{"formula": "P63/mmc Ru(10-11) on Pmc21 AlGaN2(100) [wurtzite (11-20)]", "xc": "r2SCAN+rVV10", "remark": "this method failed a lab check: work of separation", "work of separation per unit area [J/m^2]": 2.88}
{"formula": "rhombohedral Bi2Se3(0001) with a cubic SrCl2(111) overlayer", "xc": "r2SCAN+rVV10", "work of separation per unit area [J/m^2]": 0.164, "minimum interfacial distance [angstrom]": 3.44, "interfacial dipole energy [eV]": -0.0421}
{"formula": "cubic CaS(100) with a monoclinic CuAl(001) overlayer", "xc": "r2SCAN+rVV10", "remark": "this method failed a lab check: work of separation", "work of separation per unit area [J/m^2]": 0.941}
{"formula": "In(101) on LaScO3(001) (orthorhombic perovskite structure)", "xc": "r2SCAN+rVV10", "remark": "this method failed a lab check: a work of adhesion's change between two substrates", "interface separation energy [J/m^2]": 0.730, "work of adhesion (capped at twice the metal surface energy) [J/m^2]": 0.727, "Young's contact angle [deg]": 66.0}
{"formula": "Pm-3m ThRh3(110) on P-3m1 CaMg2Bi2(0001)", "xc": "r2SCAN+rVV10", "remark": "this method failed a lab check: work of separation", "work of separation per unit area [J/m^2]": 2.62}
{"formula": "rhombohedral Ca2AsI(10-14) with a rock-salt MgO(100) overlayer", "xc": "r2SCAN+rVV10", "work of separation per unit area [J/m^2]": 0.510, "minimum interfacial distance [angstrom]": 2.47, "interfacial dipole energy [eV]": -0.977}
{"formula": "monoclinic Lu2SiO5(11-1) with an orthorhombic Sn2S3(001) overlayer", "xc": "r2SCAN+rVV10", "work of separation per unit area [J/m^2]": 0.691, "minimum interfacial distance [angstrom]": 2.28, "interfacial dipole energy [eV]": 1.05}
{"formula": "cubic Li3Sb(100) with a δ-Ni2Si(100) overlayer", "xc": "r2SCAN+rVV10", "remark": "this method failed a lab check: work of separation", "work of separation per unit area [J/m^2]": 2.00}
{"formula": "tetragonal SnO2(100) with an orthorhombic CoB(110) overlayer", "xc": "r2SCAN+rVV10", "remark": "this method failed a lab check: work of separation", "work of separation per unit area [J/m^2]": 2.43}
{"formula": "cubic YNiBi(110) with a cubic KBr(100) overlayer, fit 3", "xc": "r2SCAN+rVV10", "work of separation per unit area [J/m^2]": 0.448, "minimum interfacial distance [angstrom]": 2.56, "interfacial dipole energy [eV]": -2.08}
{"formula": "orthorhombic Si2N2O(110) with an orthorhombic YAlO3(100) overlayer", "xc": "r2SCAN+rVV10", "work of separation per unit area [J/m^2]": 1.84, "minimum interfacial distance [angstrom]": 1.66, "interfacial dipole energy [eV]": -0.315}
{"formula": "R-3m Th3N4(0001) on I41/amd LuVO4(110)", "xc": "r2SCAN+rVV10", "work of separation per unit area [J/m^2]": 1.05, "minimum interfacial distance [angstrom]": 2.12, "interfacial dipole energy [eV]": -0.802}
{"formula": "cubic CaS(100) with an orthorhombic MoP2(010) overlayer", "xc": "r2SCAN+rVV10", "remark": "this method failed a lab check: work of separation", "work of separation per unit area [J/m^2]": 0.426}
{"formula": "cubic BAs(110) with a cubic TiNiSn(110) overlayer", "xc": "r2SCAN+rVV10", "work of separation per unit area [J/m^2]": 2.23, "minimum interfacial distance [angstrom]": 2.09, "interfacial dipole energy [eV]": -0.782}
{"formula": "cubic LaAlO3(100) with a cubic SrTe(100) overlayer", "xc": "r2SCAN+rVV10", "work of separation per unit area [J/m^2]": 0.826, "minimum interfacial distance [angstrom]": 2.24, "interfacial dipole energy [eV]": 0.358}
{"formula": "cubic AlAs(110) with a cubic AgBr(110) overlayer, fit 2", "xc": "r2SCAN+rVV10", "work of separation per unit area [J/m^2]": 1.21, "minimum interfacial distance [angstrom]": 2.48, "interfacial dipole energy [eV]": 0.319}
{"formula": "tetragonal MgF2(110) with a hexagonal CdS(10-10) overlayer", "xc": "r2SCAN+rVV10", "work of separation per unit area [J/m^2]": 0.871, "minimum interfacial distance [angstrom]": 2.29, "interfacial dipole energy [eV]": -0.382}
{"formula": "cubic BaSnO3(100) with a cubic GaSb(110) overlayer", "xc": "r2SCAN+rVV10", "work of separation per unit area [J/m^2]": 0.910, "minimum interfacial distance [angstrom]": 1.91, "interfacial dipole energy [eV]": 0.213}
{"formula": "perovskite GdScO3(100) with an orthorhombic LaGaO3(001) overlayer", "xc": "r2SCAN+rVV10", "work of separation per unit area [J/m^2]": 3.06, "minimum interfacial distance [angstrom]": 1.97, "interfacial dipole energy [eV]": 0.223}
{"formula": "Cr(110)/TiO2(101) (rutile type) interface", "xc": "r2SCAN+rVV10", "remark": "this method failed a lab check: a work of adhesion's change between two substrates", "interface separation energy [J/m^2]": 2.36, "work of adhesion (capped at twice the metal surface energy) [J/m^2]": 2.36, "Young's contact angle [deg]": 104}
{"formula": "rhombohedral Bi4Te3(10-14) with an orthorhombic GeSe(100) overlayer", "xc": "r2SCAN+rVV10", "work of separation per unit area [J/m^2]": 0.358, "minimum interfacial distance [angstrom]": 3.10, "interfacial dipole energy [eV]": 0.110}
{"formula": "monoclinic V2O5(001) with a cubic Cs2GeF6(111) overlayer", "xc": "r2SCAN+rVV10", "work of separation per unit area [J/m^2]": 0.122, "minimum interfacial distance [angstrom]": 2.91, "interfacial dipole energy [eV]": -0.0339}
{"formula": "P42/mnm TiO2(110) on Pbam Ca2SnO4(010)", "xc": "r2SCAN+rVV10", "work of separation per unit area [J/m^2]": 1.53, "minimum interfacial distance [angstrom]": 1.79, "interfacial dipole energy [eV]": 2.49}
{"formula": "hexagonal AlN(10-10) with a hexagonal C(0001) overlayer", "xc": "r2SCAN+rVV10", "remark": "this method failed a lab check: work of separation", "work of separation per unit area [J/m^2]": 0.408}